Formula & Symmetry & Case & Theory & Result \\
\hline
magnesium copper aluminum germanide Mg3CuAl3Ge2 & P-62m & (10-10)-oriented surface, film thickness 5.8 Å & r2SCAN & density of states within about 0.2 eV of the Fermi level 0.548 states/eV per atom \\
Cd4HgS4Te (100) & Imm2 & film thickness 8.5 Å & r2SCAN & surface energy 0.3 J/m2 \\
lanthanum silver gold oxide La6AgAuO12 & C2/m & - & WC & calculated band gap 1.1 eV \\
Cd8La2LiZn & Pmm2 & - & PET-OMAD-S (machine-learned potential) & volume 22 Å³/atom \\
Nb-Co-Al compound NbCo4Al & F-43m & Ge dopant on an Al site, 1 in every 4 substituted & PBEsol & substitution energy 1.0 eV \\
Pt3Si & Pnma & Ge substituting for Si, 1 in 8 & HSE06 & substitution energy 1.0 eV \\
Cu3AsS4 & P-43m & Ru substituting for As, 1 in 4 & r2SCAN & density of states within about 0.4 eV of the Fermi level 0.379 states/eV per atom \\
potassium gold bromide KAuBr3 & - & (100) film, thickness t ≈ 11 Å (ordered-cell indices) & MS0 & electron affinity 4.8 eV \\
Ta-Ru-Co-Ga compound TaRuCoGa & F-43m & - & PBEsol & elastic constant C12 214.5 GPa; elastic constant C44 112.4 GPa; largest spin moment on one atom 0.807 μB; Poisson's ratio (Hill average) 0.363; longitudinal speed of sound in a polycrystal 5.179 km/s; transverse speed of sound in a polycrystal 2.398 km/s \\
Ca3Mg2Ga & Cmmm & - & PBEsol & density of states within about 0.4 eV of the Fermi level 0.675 states/eV per atom; shear modulus (Hill average) 15.45 GPa; Young's modulus (Hill average) 39.59 GPa; Poisson's ratio (Hill average) 0.281; longitudinal speed of sound in a polycrystal 4.609 km/s; transverse speed of sound in a polycrystal 2.542 km/s \\
ordered Zr0.75Ti0.25N (100) & I4/mmm & film thickness 11.2 Å & LDA & density of states within about 0.2 eV of the Fermi level 0.390 states/eV per atom \\
KP2BiSe6 & P21 & neutral Bi-on-Se antisite (site 5 of 6), 40-atom cell & HSE06 & calculated widest gap near the Fermi level 1.070 eV; calculated gap between filled and empty levels 1.070 eV; net spin moment of the cell 1 μB; largest spin moment on one atom 0.297 μB \\